Simulation summary

At the HSE06 level, a (10-10) slab of Sc4Pd2CuIn in R-3m (4.1 Å thick film) (remark: doubtful: it includes the strain energy of another functional's geometry) shows a surface formation energy of 1.4 J m⁻².
At the PBEsol level, a (110) slab of MgY2Au in P4/mmm (10.4 Å thick film) shows a surface formation energy of 1.1 J m⁻².
At the HSE06 level, a (001) slab of CoGe (cobalt monogermanide) in Pnma (12.1 Å thick film) (remark: doubtful: it includes the strain energy of another functional's geometry) shows a surface formation energy of 2.0 J m⁻².
According to HISS+SOC, a (010) slab of CaZnTeO5 in C2/c (9.2 Å thick film) (remark: doubtful: it includes the strain energy of another functional's geometry) has a surface formation energy of 1.8 J m⁻².
At the HSE06 level, a (100) slab of Pd7InGe2 in I4/mmm (6.0 Å thick film) (remark: doubtful: it includes the strain energy of another functional's geometry) shows a surface formation energy of 1.2 J m⁻².
According to PET-OMAD-S (machine-learned potential), a (001) slab of Au2Cu3Al2 in C2/m (12.6 Å thick film) has a surface formation energy of 1.2 J m⁻².
According to r2SCAN+rVV10, the (100) surface of CsAg3Se2 in C2/m (15.2 Å film) has a surface formation energy of 0.6 J m⁻².
According to r2SCAN+SOC, a (100) slab of ScHf2Si2 in P4/mbm (7.0 Å thick film) (remark: doubtful: it includes the strain energy of another functional's geometry) has a surface formation energy of 2.2 J m⁻².
At the vdW-DF2 level, a (100) slab of Mg4NiO5 in C2/m (12.8 Å thick film) (remark: doubtful: it includes the strain energy of another functional's geometry) shows a surface formation energy of 3.1 J m⁻².
According to BEEF-vdW, the (101) surface of Ti2Ni in I4/mcm (13.2 Å film) (remark: doubtful: it includes the strain energy of another functional's geometry) has a surface formation energy of 2.0 J m⁻².
At the PBEsol level, a (001) slab of Mn2Co in I4_1/amd (10.4 Å thick film) (remark: not the ground state; doubtful: the cells may be in different spin or electronic states, so their differences needn't come from the stated change) shows a surface formation energy of 3.2 J m⁻².
At the LDA level, the (10-10) surface of Ti2AlN in P63/mmc (12.8 Å film) (remark: doubtful: it includes the strain energy of another functional's geometry) shows a surface formation energy of 3.0 J m⁻².